* baddeleyite (ZrO2), F_O–La_Zr pair, charge +1, spin 1/2, on the O site with 3 Zr at a mean 2.09 Å, about C1 symmetry, nucleus: Zr with 7 O at 2.03 to 2.47 Å, 2.06 Å from the atom with the most spin: HSE06 (remark: a lower, rearranged state exists; the isotropic part is numerically unsure by about 3 MHz; the isotropic part lacks core polarization) ⁹¹Zr principal hyperfine coupling constant of smallest magnitude 13.6 MHz, intermediate-magnitude principal value of the ⁹¹Zr hyperfine tensor 15.1 MHz, A(⁹¹Zr) principal value (largest in magnitude) 17.0 MHz